Li₆VAt₈ (space group Fm-3m, #225); r2SCAN+rVV10; field gradient Vzz (Li) 0.00 ×10²¹ V/m²; field gradient Vzz (V) 0.00 ×10²¹ V/m²
AuSBr (space group P2₁/c, #14); r2SCAN+rVV10 shifted to the HSE06 gap; refractive index at 589 nm (at 32° from a) 3.38; refractive index at 589 nm (along b) 4.29; refractive index at 589 nm (at 15° from c) 4.96